Hf2N2Se (space group P-3m1) was studied in DFT (r2SCAN), where its unit-cell edge length a equals 3.601 Å, its unit-cell edge length c equals 6.614 Å, its crystallographic density D_x equals 10.37 g/cm^3 and its average distance from each atom to its closest neighbor equals 2.277 Å.
Within DFT (r2SCAN), Ni5V (space group P-1) is found to have a unit-cell edge length a of 3.455 Å, a unit-cell edge length b of 4.307 Å, a unit-cell edge length c of 4.980 Å, a crystallographic density D_x of 8.912 g/cm^3, an average distance from each atom to its closest neighbor of 2.445 Å and an average bond length from V to its 12 closest atoms of 2.471 Å.